Compound & Symmetry & System & Method & Remark & Result \\
\hline
elemental silver & No. 225 & vacancy-mediated Ni diffusion, replacing silver, with a silver-site vacancy as its partner & PBEsol on r2SCAN geometries & - & Ni magnetic moment at the saddle point 0 Bohr magnetons \\
wurtzite aluminum nitride & No. 186 & defect pair of a Li atom occupying an Al lattice site and a N vacancy, charge +2, spin 1/2, about Cs symmetry, nucleus: N with 3 Al at 1.88 to 1.90 Å and 1 Li at 2.20 Å, with the most spin & HSE06 & - & PAW-sphere p spin population of the atom 0.467 electrons \\
monoclinic ZrO2 & P21/c & C on O's site, on the O site with 3 Zr neighbours at a mean 2.09 Å, net spin 1 μB at charge +1 and 0 μB at charge 0, in a metastable form at charge 0 & r²SCAN & one charge is never the lowest (negative U); such barriers missed their lab check, and real ones can be far lower & height of the crossing point above the initial-state minimum in the configuration coordinate diagram, electron capture at q = +1 0.07 eV; Marcus electron-capture barrier, q = +1 0.05 eV \\
(10-10) surface of ruthenium carrying 1.1 Cl per nm² on the terrace & - & etch step *RuCl + *Cl → RuCl2(g) (the Ru is an adatom, and takes Cl from the terrace), surface unit cell of 0.92 nm² & rev-vdW-DF2//r2SCAN+rVV10 & not checked against measurements; its electronic state is in doubt; r2SCAN+rVV10's magnetism here may be an artefact; the saddle may be that of another motion & activation barrier 0.45 eV; barrier for the reverse step, starting from the adsorbed products 0.13 eV \\
the aqueous cleavage of the Si-N bond of SiF3-NHSiH3 (a cluster model of silicon nitride) by acid hydrolysis with H3O⁺ & - & 4 further explicit waters, etchant at 1 mol/L, associative path & ωB97M-V/C-PCM//B3LYP-D4 & this method missed its lab check; the change with temperature is unreliable; probably too high, as the hydronium must stay beside the bond; ωB97M-V's Si-N barriers are far below those from measured etch rates & decadic logarithm of the Eyring–Polanyi rate per bond in s⁻¹ at 80 °C with etchant at 1 mol dm⁻³ 2.6; decadic logarithm of the Eyring–Polanyi rate per bond in s⁻¹ at 160 °C with etchant at 1 mol dm⁻³ 2.8 \\
monoclinic hafnium dioxide & - & defect pair of a La atom occupying a Hf lattice site and the Li interstitial, Q = +2, S = 1, ~C1 & PBEsol on HSE06 geometries & - & N↑ − N↓ summed over all Hf atoms -0.04 electrons; N↑ − N↓ summed over all La atoms 0.05 electrons; N↑ − N↓ summed over all Li atoms 0.00 electrons; N↑ − N↓ summed over all O atoms 2.00 electrons \\
amorphous phase of GeSe2 & - & reaction Ge-Se + H2O → Ge-OH + H-Se of one molecule with one Ge-Se bond, at one 2.4 Å bond picked for a low product, with the attacked Ge bonded to 4 Se, and the leaving Se to 1 Se and 1 Ge at an angle of 108° to the bond & rev-vdW-DF2 on r2SCAN+rVV10 geometries & the same calculation in r2SCAN+rVV10 missed its lab check on reaction energies; a learned potential made the glass & reaction energy relative to the gas-phase molecule and the pristine glass (negative = exothermic) -0.16 eV \\
gaseous ScEt2(OH)⁺ & - & doublet, cation of: diethyl(hydroxo)scandium & ωB97X-D3(BJ) & - & vibrational zero-point energy 3.754 eV \\
reaction step from Zn(C2H5)2F* and WOF3* to WO(C2H5)F3* and Zn(C2H5)F* on the W(110) facet & - & - & harmonic transition-state theory on RPBE//rev-vdW-DF2 & an adsorbate has partly split; the path's real top is probably higher; only an estimate, as no saddle converged & common logarithm of the rate constant of the forward reaction in s⁻¹ per site, at 200 °C and unit coverages 0.9; common logarithm of the rate constant of the forward reaction in s⁻¹ per site, at 300 °C and unit coverages 2.9; common logarithm of the rate constant of the forward reaction in s⁻¹ per site, at 400 °C and unit coverages 4.3; log10 of the reverse rate constant in s⁻¹ at 300 °C, per site at unit coverages 4.9 \\
free-standing (101) slab of tetragonal (P42/nmc) Hf0.5Zr0.5O2 with 6 cation layers & - & indexed on a 3.6 × 3.6 × 5.2 Å cell, Hf and Zr in alternate planes, with 2 H2O taken up on each face, doped with 1 Si for Hf per 45 Å² cell, dopants in the middle layers & r2SCAN on r2SCAN+rVV10 geometries & not checked against measurements; sensitive to the arrangement of H; its sign can depend on which middle layer the dopants took & ΔE_vac(doped) − ΔE_vac(undoped), both taken as the originally higher-E_vac face minus the originally lower one -0.08 eV \\
amorphous InGaZnO4 of low density (4.75 g/cm³) & - & O atom (bonded to 1 In and 2 Ga; 3.70 Å from the defect) at an O vacancy (charge +2; the missing O was bonded to 2 In and 1 Ga; nearest metals Ga at 2.1 Å, In at 2.3 Å, In at 3.2 Å, In at 3.2 Å and Zn at 4.0 Å) & r²SCAN & such values missed their lab check; a learned potential made the glass; includes a lasting rearrangement of the glass & ¹⁷O C_Q 3.22 MHz; electric field gradient asymmetry parameter 0.32 \\
HfZrO4 & Pc & Sr on Hf's site next to Y on Zr's site, polar orthorhombic phase, Hf and Zr in alternate (001) planes, charge -1 & r²SCAN & such values missed their lab check & initial-state O 1s core-level binding energy shift relative to the pristine crystal for an atom 4.0 Å from the defect center -0.54 eV; initial-state O 1s core-level binding energy shift relative to the pristine crystal for an atom 4.2 Å from the defect center -0.49 eV \\